DFT results

Within PBEsol, LiScPtSn (F4̄3m, No. 216) is found to have a bulk elastic modulus of 117 GPa.
Within HSE12s+SOC, Zr₂CoAs₄ (P4̄m2, No. 115) is found to have a calculated bandgap energy of 0.00 eV.
Au₃NbTe₄ (P4̄3m, No. 215) was studied in r²SCAN, where its calculated bandgap energy equals 1.19 eV.
Ta3Pd2 (I4/mmm) (-2% biaxial strain in the (001) plane) was studied in HSE06, where its calculated bandgap energy equals 0.00 eV.
Within r²SCAN, La₃SeS₂ (P3̄m1, No. 164) is found to have an atomic volume of 26.5 Å^3/atom.
CaZr₂Ir₂ (I4/mmm, No. 139) ((001) in-plane biaxial strain of -3%) was studied in PBEsol, where its atomic volume equals 21.3 Å^3/atom.
Within WC, Mo₂Ru (Fd3̄m, No. 227) (remark: doubtful: it includes the strain energy of another functional's geometry) is found to have an enthalpy of formation of 0.36 eV/atom.
La2Zr2O5Te2 (I4/mmm) (at 12 GPa) was studied in HSE06, where its calculated lowest direct bandgap equals 1.280 eV.